Computed values

- (110) monoclinic Au4 Ga2 Y3 surface (C2/m, no. 12), film thickness 8.2 Å: r2SCAN workfunction 3.53 eV
- monoclinic Ni1 O6 V2 (C2/c, no. 15): HSE06 (remark: doubtful: two programs disagree under PBEsol) calculated energy band gap 4.09 eV